Relaxed structures from a DFT study of interstitial Cu at the intrinsic stacking fault on (111) in AlSb (F-43m)

They can include metastable forms, forms that only their symmetry keeps from distorting, and reference structures, such as a clean host or a free molecule. Many lattices were held, and may come from another functional. Learned potentials proposed many of the starting structures, and made any amorphous part.

A periodic cell with the fault and a point defect at one site (96 Al, 1 Cu and 96 Sb atoms, charge +1), relaxed in r2SCAN:
193
Lattice="13.1117 -7.5701 0 0 15.1401 0 0 0 28.5801" pbc="T T T"
Sb -0.001 0 2.648
Sb 4.37 -0.002 2.65
Sb 8.742 0 2.648
Sb 2.183 3.786 2.65
Sb 6.558 3.786 2.65
Sb 4.37 7.571 2.648
Sb 10.923 -3.784 2.651
Sb 13.109 0.003 2.651
Sb 10.929 3.786 2.652
Sb 8.743 7.573 2.652
Sb 2.184 11.352 2.651
Sb 6.557 11.352 2.651
Al 8.741 -5.047 3.544
Al 13.109 -5.047 3.529
Al 6.558 -1.264 3.529
Al 10.926 -1.261 3.535
Al 4.37 2.523 3.524
Al 8.744 2.523 3.529
Al 2.184 6.311 3.529
Al 6.556 6.311 3.529
Al 10.927 6.309 3.536
Al 0 10.094 3.544
Al 4.37 10.093 3.536
Al 2.183 13.876 3.529
Sb 8.741 -5.047 6.228
Sb 13.102 -5.046 6.21
Sb 6.559 -1.27 6.21
Sb 10.925 -1.262 6.216
Sb 4.37 2.523 6.211
Sb 8.749 2.524 6.21
Sb 2.18 6.315 6.21
Sb 6.56 6.315 6.21
Sb 10.927 6.308 6.216
Sb -0.001 10.093 6.228
Sb 4.37 10.093 6.216
Sb 2.181 13.87 6.21
Al 4.37 -2.523 7.094
Al 8.745 -2.522 7.111
Al 2.179 1.258 7.065
Al 6.561 1.258 7.066
Al 10.927 1.257 7.111
Al 0 5.046 7.094
Al 8.74 5.046 7.094
Al 13.107 5.048 7.111
Al 4.37 5.053 7.066
Al 2.188 8.834 7.111
Al 6.552 8.835 7.111
Al 10.925 8.827 7.111
Sb 10.926 -6.306 9.791
Sb 8.736 -2.524 9.791
Sb 13.092 -2.514 9.772
Sb 2.131 1.23 9.759
Sb 6.605 1.232 9.76
Sb 10.923 1.264 9.791
Sb 4.369 5.103 9.76
Sb 8.758 5.056 9.772
Sb 2.182 8.828 9.791
Sb 6.556 8.828 9.791
Sb 0.002 12.615 9.791
Sb 4.369 12.595 9.772
Cu 4.365 2.519 10.225
Al 10.922 -3.786 10.704
Al 4.368 -0.054 10.714
Al 13.11 0.002 10.704
Al 2.137 3.81 10.714
Al 6.6 3.81 10.713
Al 10.928 3.783 10.704
Al 8.741 7.573 10.704
Al 2.182 11.352 10.704
Al 6.557 11.352 10.704
Al 8.79 -0.03 10.76
Al 13.059 7.539 10.761
Al 4.369 7.627 10.76
Sb 10.925 -3.785 13.386
Sb 4.37 -0.007 13.391
Sb 8.743 -0.002 13.422
Sb 13.11 -0.001 13.386
Sb 2.179 3.788 13.391
Sb 6.561 3.788 13.39
Sb 10.925 3.785 13.386
Sb 4.369 7.573 13.422
Sb 8.741 7.569 13.386
Sb 13.108 7.568 13.423
Sb 2.185 11.354 13.387
Sb 6.554 11.354 13.386
Al 10.916 -6.303 14.301
Al 8.739 -2.535 14.3
Al 13.102 -2.519 14.299
Al 2.188 1.263 14.295
Al 6.551 1.264 14.295
Al 10.934 1.267 14.3
Al 4.37 5.042 14.295
Al 8.749 5.051 14.298
Al 2.175 8.836 14.3
Al 6.564 8.836 14.3
Al 0 12.606 14.301
Al 4.369 12.606 14.299
Sb 10.924 -6.307 16.98
Sb 4.37 -2.524 16.978
Sb 8.741 -2.525 16.98
Sb 2.187 1.263 16.975
Sb 6.554 1.263 16.975
Sb 10.928 1.263 16.98
Sb -0.001 5.047 16.978
Sb 4.37 5.045 16.975
Sb 8.742 5.047 16.978
Sb 2.183 8.833 16.98
Sb 6.558 8.833 16.98
Sb 0 12.615 16.98
Al 6.556 -3.785 17.875
Al 10.927 -3.785 17.875
Al 0 0 17.869
Al 4.371 0 17.871
Al 8.742 0 17.869
Al 2.185 3.786 17.871
Al 6.557 3.786 17.871
Al 10.926 3.785 17.874
Al 0 7.57 17.875
Al 4.371 7.571 17.869
Al 8.741 7.57 17.874
Al 2.185 11.355 17.875
Sb 6.555 -3.785 20.544
Sb 10.926 -3.784 20.544
Sb 0.001 0.001 20.54
Sb 4.37 0 20.541
Sb 8.74 0.001 20.54
Sb 2.185 3.785 20.541
Sb 6.556 3.785 20.541
Sb 10.926 3.786 20.544
Sb 0 7.57 20.544
Sb 4.37 7.569 20.54
Sb 8.741 7.57 20.544
Sb 2.186 11.355 20.544
Al 8.741 -5.046 21.432
Al 2.185 -1.261 21.431
Al 6.556 -1.261 21.431
Al 10.925 -1.261 21.432
Al 0 2.524 21.431
Al 4.371 2.524 21.43
Al 8.741 2.524 21.431
Al 2.186 6.308 21.431
Al 6.556 6.308 21.431
Al 10.928 6.309 21.432
Al 0 10.094 21.432
Al 4.371 10.092 21.432
Sb 8.741 -5.046 24.105
Sb 2.186 -1.261 24.105
Sb 6.555 -1.261 24.105
Sb 10.926 -1.261 24.105
Sb 0 2.524 24.105
Sb 4.37 2.524 24.104
Sb 8.741 2.524 24.105
Sb 2.185 6.308 24.105
Sb 6.556 6.308 24.105
Sb 10.927 6.309 24.105
Sb 0 10.094 24.105
Sb 4.37 10.093 24.105
Al 10.927 -6.308 24.991
Al 4.371 -2.524 24.992
Al 8.741 -2.523 24.991
Al 2.185 1.262 24.991
Al 6.556 1.262 24.991
Al 10.926 1.263 24.991
Al -0.001 5.047 24.992
Al 4.371 5.047 24.991
Al 8.742 5.047 24.992
Al 2.185 8.832 24.991
Al 6.556 8.832 24.991
Al 0.001 12.617 24.991
Sb 10.926 -6.307 27.667
Sb 4.37 -2.524 27.668
Sb 8.74 -2.523 27.667
Sb 2.185 1.262 27.667
Sb 6.556 1.262 27.667
Sb 10.926 1.263 27.667
Sb -0.001 5.048 27.668
Sb 4.37 5.047 27.667
Sb 8.742 5.048 27.669
Sb 2.185 8.831 27.667
Sb 6.556 8.832 27.667
Sb 0.001 12.617 27.667
Al 6.556 -3.786 28.553
Al 10.925 -3.785 28.553
Al 0 0 28.55
Al 4.371 0 28.551
Al 8.741 0 28.55
Al 2.185 3.786 28.551
Al 6.556 3.786 28.551
Al 10.928 3.786 28.553
Al -0.001 7.572 28.553
Al 4.371 7.571 28.55
Al 8.742 7.572 28.553
Al 2.185 11.354 28.553

A periodic cell with the fault and a point defect at one site (96 Al, 1 Cu and 96 Sb atoms, charge +1), relaxed in r2SCAN:
193
Lattice="13.1117 -7.5701 0 0 15.1401 0 0 0 28.5801" pbc="T T T"
Sb 6.555 -3.786 2.656
Sb 10.926 -3.784 2.656
Sb 0 0 2.657
Sb 4.371 -0.001 2.656
Sb 8.74 0.001 2.657
Sb 13.11 0.001 2.656
Sb 2.184 3.786 2.656
Sb 6.556 3.786 2.656
Sb 10.927 3.786 2.655
Sb 4.37 7.57 2.656
Sb 8.742 7.57 2.655
Sb 2.186 11.354 2.655
Al 8.741 -5.047 3.54
Al 2.185 -1.263 3.54
Al 6.556 -1.263 3.54
Al 10.926 -1.261 3.542
Al -0.001 2.524 3.54
Al 4.371 2.523 3.537
Al 8.742 2.524 3.54
Al 2.184 6.309 3.54
Al 6.557 6.309 3.54
Al 10.927 6.309 3.542
Al 0 10.094 3.54
Al 4.37 10.093 3.542
Sb 8.741 -5.047 6.219
Sb 13.109 -5.046 6.219
Sb 6.556 -1.264 6.219
Sb 10.924 -1.26 6.221
Sb 4.37 2.523 6.216
Sb 8.743 2.524 6.219
Sb 2.183 6.31 6.219
Sb 6.557 6.31 6.219
Sb 10.928 6.309 6.221
Sb 0 10.094 6.219
Sb 4.37 10.091 6.221
Sb 2.184 13.876 6.219
Al 10.924 -6.308 7.106
Al 8.741 -2.525 7.106
Al 13.11 -2.522 7.1
Al 2.184 1.261 7.094
Al 6.557 1.261 7.093
Al 10.928 1.263 7.106
Al 4.37 5.048 7.093
Al 8.742 5.048 7.101
Al 2.183 8.833 7.106
Al 6.558 8.833 7.106
Al -0.001 12.615 7.106
Al 4.37 12.615 7.101
Sb 10.922 -6.306 9.786
Sb 8.741 -2.527 9.786
Sb 13.103 -2.518 9.781
Sb 2.179 1.258 9.774
Sb 6.561 1.258 9.774
Sb 10.93 1.264 9.786
Sb 4.37 5.054 9.774
Sb 8.748 5.051 9.782
Sb 2.182 8.833 9.786
Sb 6.559 8.834 9.786
Sb -0.001 12.612 9.786
Sb 4.37 12.607 9.781
Al 4.37 -0.001 10.635
Al 2.184 3.786 10.635
Al 6.555 3.785 10.636
Al 6.556 -3.785 10.684
Al 10.926 -3.785 10.684
Al 8.747 -0.003 10.668
Al 10.926 3.785 10.684
Al 0 7.57 10.684
Al 4.371 7.576 10.668
Al 8.74 7.57 10.684
Al 13.106 7.567 10.668
Al 2.185 11.355 10.684
Sb 4.371 -0.062 13.337
Sb 2.132 3.817 13.337
Sb 6.599 3.811 13.339
Sb 6.557 -3.783 13.376
Sb 10.925 -3.789 13.376
Sb 8.757 -0.009 13.358
Sb 10.923 3.782 13.376
Sb 0.002 7.57 13.376
Sb 4.371 7.589 13.358
Sb 8.737 7.569 13.376
Sb 13.095 7.56 13.357
Sb 2.181 11.356 13.376
Cu 4.357 2.515 13.798
Al 8.74 -2.526 14.292
Al 13.057 -2.495 14.345
Al 2.141 1.236 14.296
Al 6.598 1.235 14.296
Al 10.928 1.262 14.292
Al 13.109 5.044 14.292
Al 4.367 5.096 14.297
Al 8.787 5.074 14.343
Al 2.182 8.832 14.292
Al 6.557 8.833 14.292
Al 10.923 8.832 14.292
Al 4.368 12.555 14.346
Sb 10.926 -6.309 16.973
Sb 8.742 -2.523 16.974
Sb 13.11 -2.522 17.009
Sb 2.18 1.259 16.974
Sb 6.561 1.259 16.975
Sb 10.927 1.261 16.974
Sb 8.742 5.047 17.007
Sb 4.37 5.052 16.974
Sb 2.186 8.832 16.974
Sb 6.555 8.832 16.974
Sb -0.001 12.617 16.974
Sb 4.37 12.615 17.009
Al 6.565 -3.789 17.881
Al 10.918 -3.791 17.881
Al 4.37 0.006 17.875
Al 8.749 -0.004 17.878
Al 2.19 3.782 17.875
Al 6.55 3.782 17.875
Al 10.934 3.78 17.88
Al 0.001 7.58 17.881
Al 4.371 7.579 17.878
Al 8.74 7.58 17.88
Al 13.104 7.566 17.878
Al 2.176 11.351 17.881
Sb 6.557 -3.787 20.549
Sb 10.924 -3.786 20.549
Sb 0 0 20.546
Sb 4.37 0.002 20.545
Sb 8.74 0 20.547
Sb 2.187 3.784 20.545
Sb 6.553 3.784 20.545
Sb 10.928 3.784 20.549
Sb -0.001 7.572 20.549
Sb 4.37 7.569 20.546
Sb 8.741 7.572 20.549
Sb 2.183 11.353 20.549
Al 8.741 -5.047 21.444
Al 2.185 -1.262 21.437
Al 6.556 -1.262 21.437
Al 10.926 -1.262 21.439
Al -0.001 2.523 21.437
Al 4.37 2.523 21.441
Al 8.741 2.523 21.437
Al 2.184 6.308 21.437
Al 6.556 6.308 21.437
Al 10.926 6.308 21.438
Al -0.001 10.093 21.444
Al 4.37 10.093 21.438
Sb 8.741 -5.047 24.114
Sb 2.186 -1.261 24.109
Sb 6.555 -1.262 24.109
Sb 10.925 -1.261 24.11
Sb 0.001 2.524 24.109
Sb 4.37 2.523 24.113
Sb 8.74 2.524 24.109
Sb 2.185 6.307 24.109
Sb 6.555 6.307 24.109
Sb 10.927 6.309 24.11
Sb -0.001 10.093 24.114
Sb 4.37 10.092 24.11
Al 10.927 -6.308 25
Al 4.37 -2.524 24.999
Al 8.74 -2.523 25
Al 2.185 1.261 25
Al 6.556 1.261 25
Al 10.925 1.262 25
Al -0.001 5.047 24.999
Al 4.37 5.047 25
Al 8.741 5.047 24.999
Al 2.185 8.831 25
Al 6.555 8.83 25
Al 0 12.618 25
Sb 10.927 -6.308 27.674
Sb 4.37 -2.524 27.673
Sb 8.74 -2.523 27.674
Sb 2.185 1.262 27.674
Sb 6.555 1.262 27.674
Sb 10.925 1.262 27.674
Sb -0.001 5.047 27.673
Sb 4.37 5.046 27.674
Sb 8.741 5.047 27.672
Sb 2.185 8.831 27.674
Sb 6.555 8.83 27.674
Sb 0 12.618 27.674
Al 6.555 -3.786 28.56
Al 10.926 -3.784 28.56
Al 0 0 28.561
Al 4.37 -0.001 28.56
Al 8.741 0 28.561
Al 2.184 3.785 28.56
Al 6.556 3.785 28.56
Al 10.927 3.786 28.56
Al -0.001 7.57 28.56
Al 4.37 7.57 28.561
Al 8.742 7.57 28.56
Al 2.185 11.354 28.56

A periodic cell with the fault and a point defect at one site (96 Al, 1 Cu and 96 Sb atoms, charge +1), relaxed in r2SCAN:
193
Lattice="13.1117 -7.5701 0 0 15.1401 0 0 0 28.5801" pbc="T T T"
Sb 6.557 -3.784 2.661
Sb 10.927 -3.784 2.661
Sb 0.001 0.002 2.659
Sb 4.371 0.002 2.661
Sb 8.741 0.002 2.659
Sb 2.186 3.786 2.661
Sb 6.556 3.786 2.661
Sb 10.928 3.787 2.661
Sb 0 7.572 2.661
Sb 4.371 7.571 2.659
Sb 8.742 7.572 2.661
Sb 2.186 11.356 2.661
Al 8.742 -5.045 3.549
Al 2.186 -1.26 3.547
Al 6.557 -1.261 3.547
Al 10.927 -1.26 3.547
Al 0.001 2.525 3.547
Al 4.372 2.525 3.548
Al 8.742 2.525 3.547
Al 2.186 6.31 3.547
Al 6.557 6.31 3.547
Al 10.928 6.31 3.547
Al 0.001 10.095 3.549
Al 4.372 10.094 3.547
Sb 8.741 -5.046 6.224
Sb 2.186 -1.262 6.223
Sb 6.556 -1.262 6.223
Sb 10.926 -1.26 6.223
Sb 0 2.525 6.223
Sb 4.371 2.524 6.224
Sb 8.742 2.525 6.223
Sb 2.185 6.31 6.223
Sb 6.557 6.31 6.223
Sb 10.928 6.31 6.223
Sb 0 10.094 6.224
Sb 4.371 10.093 6.223
Al 10.927 -6.307 7.108
Al 4.371 -2.524 7.108
Al 8.742 -2.522 7.108
Al 2.185 1.262 7.105
Al 6.557 1.262 7.105
Al 10.927 1.263 7.108
Al -0.001 5.049 7.108
Al 4.371 5.049 7.105
Al 8.743 5.049 7.108
Al 2.186 8.833 7.108
Al 6.556 8.833 7.108
Al 0.001 12.618 7.108
Sb 10.925 -6.308 9.786
Sb 8.74 -2.524 9.786
Sb 13.108 -2.521 9.786
Sb 2.183 1.261 9.783
Sb 6.557 1.261 9.783
Sb 10.926 1.263 9.786
Sb 4.37 5.049 9.783
Sb 8.744 5.049 9.787
Sb 2.184 8.832 9.786
Sb 6.556 8.832 9.786
Sb 0 12.616 9.786
Sb 4.37 12.613 9.786
Al 6.557 -3.786 10.679
Al 10.924 -3.785 10.679
Al 4.37 -0.001 10.666
Al 8.742 -0.001 10.674
Al 2.184 3.786 10.666
Al 6.557 3.786 10.666
Al 10.928 3.785 10.679
Al -0.001 7.572 10.679
Al 4.37 7.572 10.674
Al 8.741 7.572 10.679
Al 13.11 7.569 10.674
Al 2.183 11.354 10.679
Sb 10.92 -3.788 13.371
Sb 4.368 -0.009 13.359
Sb 8.747 -0.005 13.367
Sb 13.109 0.004 13.371
Sb 2.176 3.787 13.359
Sb 6.559 3.787 13.359
Sb 10.928 3.782 13.371
Sb 4.369 7.577 13.368
Sb 8.74 7.573 13.371
Sb 13.101 7.564 13.367
Sb 2.179 11.351 13.371
Sb 6.558 11.351 13.371
Al 2.181 1.259 14.224
Al 6.554 1.26 14.224
Al 4.368 5.045 14.225
Al 10.924 -6.308 14.273
Al 8.738 -2.524 14.272
Al 13.103 -2.521 14.252
Al 10.923 1.261 14.273
Al 8.744 5.049 14.253
Al 2.183 8.829 14.272
Al 6.554 8.829 14.272
Al -0.001 12.615 14.273
Al 4.368 12.608 14.252
Sb 13.09 -2.513 16.941
Sb 2.13 1.23 16.926
Sb 6.601 1.23 16.926
Sb 4.366 5.099 16.927
Sb 8.756 5.056 16.942
Sb 4.368 12.592 16.941
Sb 10.925 -6.305 16.964
Sb 8.735 -2.525 16.964
Sb 10.923 1.264 16.964
Sb 2.181 8.827 16.964
Sb 6.556 8.827 16.964
Sb 0.001 12.613 16.964
Cu 4.363 2.517 17.389
Al 10.922 -3.786 17.873
Al 4.366 -0.058 17.879
Al 8.789 -0.03 17.927
Al 13.109 0.002 17.873
Al 2.132 3.809 17.879
Al 6.6 3.809 17.878
Al 10.926 3.784 17.873
Al 13.057 7.538 17.928
Al 4.369 7.625 17.926
Al 8.74 7.571 17.873
Al 2.182 11.351 17.873
Al 6.555 11.351 17.873
Sb 10.922 -3.783 20.543
Sb 4.369 -0.006 20.547
Sb 13.107 0.001 20.543
Sb 2.179 3.786 20.547
Sb 6.557 3.785 20.546
Sb 10.927 3.786 20.543
Sb 8.742 7.57 20.543
Sb 2.184 11.35 20.543
Sb 6.554 11.351 20.543
Sb 0 0 20.581
Sb 8.738 0 20.58
Sb 4.369 7.567 20.579
Al 13.102 -5.039 21.449
Al 6.551 -1.274 21.449
Al 10.932 -1.266 21.45
Al 4.368 2.522 21.434
Al 8.747 2.531 21.448
Al 13.11 2.523 21.441
Al 2.173 6.31 21.448
Al 6.565 6.309 21.448
Al 4.369 10.1 21.449
Al 8.74 10.092 21.441
Al 2.187 13.866 21.449
Al 10.917 6.303 21.45
Sb 8.741 -5.046 24.112
Sb 2.187 -1.263 24.118
Sb 6.553 -1.263 24.118
Sb 10.927 -1.262 24.119
Sb 0 2.526 24.118
Sb 4.37 2.524 24.106
Sb 8.741 2.526 24.117
Sb 2.183 6.308 24.117
Sb 6.558 6.307 24.117
Sb 10.925 6.308 24.119
Sb 0 10.094 24.112
Sb 4.37 10.095 24.118
Al 10.925 -6.307 25.006
Al 4.371 -2.524 25.013
Al 8.741 -2.524 25.006
Al 2.186 1.262 25.004
Al 6.555 1.262 25.004
Al 10.927 1.263 25.006
Al -0.001 5.048 25.013
Al 4.37 5.047 25.004
Al 8.742 5.048 25.013
Al 2.184 8.833 25.006
Al 6.557 8.833 25.006
Al 0 12.616 25.007
Sb 10.927 -6.307 27.678
Sb 4.371 -2.523 27.683
Sb 8.741 -2.522 27.678
Sb 2.187 1.263 27.676
Sb 6.555 1.263 27.676
Sb 10.927 1.264 27.678
Sb 0 5.048 27.683
Sb 4.371 5.047 27.676
Sb 8.742 5.048 27.683
Sb 2.185 8.833 27.678
Sb 6.557 8.832 27.678
Sb 0.001 12.618 27.678
Al 6.557 -3.785 28.568
Al 10.926 -3.784 28.568
Al 0.001 0.002 28.565
Al 4.371 0.002 28.567
Al 8.741 0.002 28.565
Al 2.187 3.786 28.567
Al 6.556 3.786 28.567
Al 10.928 3.786 28.568
Al 0 7.572 28.568
Al 4.371 7.571 28.565
Al 8.742 7.572 28.568
Al 2.186 11.355 28.568

A periodic cell with the fault and a point defect at one site (96 Al, 1 Cu and 96 Sb atoms, charge +1), relaxed in r2SCAN:
193
Lattice="13.1117 -7.5701 0 0 15.1401 0 0 0 28.5801" pbc="T T T"
Sb 2.148 3.806 2.639
Sb 6.549 -3.78 2.65
Sb 10.916 -3.784 2.652
Sb 4.368 0 2.657
Sb 8.743 -0.002 2.652
Sb 13.104 0.007 2.651
Sb 6.554 3.786 2.657
Sb 10.918 3.787 2.65
Sb 4.37 7.575 2.652
Sb 8.738 7.573 2.652
Sb 13.106 7.567 2.652
Sb 2.18 11.356 2.652
Al 13.094 -5.052 3.537
Al 6.56 -1.259 3.542
Al 10.927 -1.263 3.545
Al 4.332 2.545 3.465
Al 8.74 2.517 3.542
Al 13.104 2.529 3.539
Al 2.181 6.325 3.536
Al 6.553 6.312 3.537
Al 10.92 6.308 3.54
Al 4.367 10.098 3.54
Al 8.731 10.096 3.539
Al 2.18 13.879 3.537
Sb 13.105 -5.048 6.219
Sb 6.569 -1.273 6.221
Sb 10.935 -1.267 6.224
Sb 4.415 2.499 6.18
Sb 8.757 2.517 6.221
Sb 2.184 6.315 6.218
Sb 6.59 6.309 6.22
Sb 10.932 6.306 6.219
Sb 0 10.096 6.217
Sb 4.376 10.09 6.219
Sb 8.739 10.092 6.217
Sb 2.202 13.85 6.22
Al 4.392 -2.535 7.124
Al 8.754 -2.53 7.12
Al 2.159 1.223 7.088
Al 6.598 1.237 7.129
Al 10.939 1.254 7.12
Al 0.006 5.043 7.118
Al 8.762 5.033 7.124
Al 4.392 5.091 7.087
Al 2.186 8.842 7.107
Al 6.557 8.833 7.117
Al 10.918 8.826 7.107
Al 0 12.615 7.117
Cu 3.306 3.142 8.47
Sb 10.888 -6.288 9.781
Sb 8.739 -2.521 9.794
Sb 13.106 -2.52 9.795
Sb 2.176 1.205 9.832
Sb 6.559 1.26 9.799
Sb 10.923 1.263 9.794
Sb 8.757 5.046 9.797
Sb 4.417 5.085 9.832
Sb 6.551 8.826 9.792
Sb 2.148 8.855 9.781
Sb 0.003 12.624 9.792
Sb 4.379 12.604 9.797
Al 10.918 -3.775 10.707
Al 4.404 -0.028 10.719
Al 8.747 -0.004 10.706
Al 13.099 0.003 10.707
Al 2.161 3.8 10.74
Al 6.598 3.77 10.719
Al 10.936 3.782 10.706
Al 8.729 7.563 10.709
Al 13.021 7.564 10.708
Al 4.331 7.653 10.708
Al 6.563 11.349 10.706
Al 2.185 11.37 10.709
Sb 6.562 -3.789 13.387
Sb 10.929 -3.786 13.387
Sb 0.001 0.001 13.385
Sb 4.381 -0.008 13.396
Sb 8.745 -0.003 13.387
Sb 2.199 3.777 13.407
Sb 6.568 3.78 13.396
Sb 10.932 3.781 13.387
Sb 0.002 7.568 13.387
Sb 4.37 7.569 13.385
Sb 8.744 7.567 13.388
Sb 2.189 11.354 13.388
Al 10.926 -6.307 14.292
Al 8.744 -2.525 14.292
Al 13.11 -2.523 14.288
Al 2.193 1.248 14.291
Al 6.564 1.256 14.297
Al 10.928 1.259 14.292
Al 4.386 5.047 14.291
Al 8.753 5.046 14.295
Al 2.183 8.831 14.291
Al 6.561 8.831 14.289
Al 0.003 12.613 14.289
Al 4.377 12.607 14.294
Sb 10.926 -6.308 16.973
Sb 4.372 -2.525 16.975
Sb 8.742 -2.523 16.974
Sb 2.185 1.259 16.972
Sb 6.557 1.261 16.977
Sb 10.927 1.261 16.973
Sb 0.003 5.045 16.97
Sb 4.373 5.048 16.972
Sb 8.744 5.046 16.975
Sb 2.185 8.832 16.973
Sb 6.555 8.831 16.971
Sb 0.001 12.618 16.971
Al 6.558 -3.786 17.867
Al 10.928 -3.785 17.866
Al -0.001 0 17.868
Al 4.372 -0.002 17.868
Al 8.743 0 17.868
Al 2.187 3.784 17.865
Al 6.558 3.786 17.868
Al 10.929 3.784 17.867
Al 0.001 7.569 17.866
Al 4.371 7.572 17.868
Al 8.741 7.57 17.867
Al 2.186 11.356 17.867
Sb 13.11 -7.57 20.539
Sb 6.555 -3.785 20.539
Sb 10.926 -3.785 20.538
Sb 4.368 0 20.54
Sb 8.739 0.001 20.54
Sb 13.11 0 20.538
Sb 2.185 3.785 20.537
Sb 6.554 3.786 20.54
Sb 10.926 3.785 20.539
Sb 4.369 7.571 20.539
Sb 8.74 7.571 20.539
Sb 2.183 11.355 20.539
Al 8.741 -5.046 21.428
Al 2.183 -1.262 21.428
Al 6.554 -1.262 21.428
Al 10.925 -1.261 21.426
Al -0.001 2.524 21.427
Al 4.369 2.523 21.428
Al 8.74 2.524 21.428
Al 2.184 6.308 21.427
Al 6.554 6.309 21.428
Al 10.924 6.308 21.428
Al -0.001 10.093 21.428
Al 4.369 10.095 21.428
Sb 8.739 -5.047 24.103
Sb 13.109 -5.047 24.102
Sb 6.553 -1.262 24.103
Sb 10.922 -1.261 24.101
Sb 4.368 2.523 24.103
Sb 8.738 2.524 24.103
Sb 13.109 2.523 24.103
Sb 2.183 6.309 24.102
Sb 6.553 6.31 24.103
Sb 10.923 6.308 24.104
Sb 4.368 10.095 24.104
Sb 2.182 13.879 24.103
Al 10.924 -6.308 24.99
Al 4.367 -2.521 24.991
Al 8.739 -2.523 24.989
Al 13.108 -2.522 24.985
Al 2.183 1.262 24.989
Al 6.553 1.262 24.989
Al 10.924 1.262 24.989
Al 4.368 5.047 24.989
Al 8.737 5.047 24.991
Al 13.108 5.047 24.99
Al 2.183 8.832 24.99
Al 6.553 8.833 24.99
Sb 4.366 -2.521 27.668
Sb 8.737 -2.523 27.666
Sb 13.102 -2.519 27.662
Sb 2.181 1.262 27.667
Sb 6.554 1.261 27.668
Sb 10.923 1.263 27.666
Sb 4.367 5.049 27.667
Sb 8.736 5.048 27.668
Sb 13.107 5.047 27.667
Sb 2.182 8.833 27.667
Sb 6.553 8.834 27.667
Sb 10.923 8.832 27.667
Al 2.176 3.789 28.538
Al 6.552 -3.783 28.552
Al 10.922 -3.785 28.552
Al 4.368 0.003 28.552
Al 8.74 -0.001 28.553
Al 13.109 0.003 28.552
Al 6.551 3.784 28.552
Al 10.921 3.786 28.552
Al 4.368 7.572 28.552
Al 8.737 7.571 28.553
Al 13.108 7.57 28.552
Al 2.181 11.357 28.553
